hexagonal RuZn₅ (space group P6̄2m) by DFT-r2SCAN => phonon-limited resistivity at 300 K along the best direction 12.11 μΩ cm, ratio of the highest to the lowest resistivity by direction 1.76, phonon-limited resistivity at 77 K by Ziman's formula in r2SCAN 3.26 μΩ cm, rise of the phonon-limited resistivity with temperature at 300 K in r2SCAN 0.349 % per K, Drude lifetime of the electrons at 300 K in r2SCAN 8.9 fs, plasma energy in r2SCAN 5.68 eV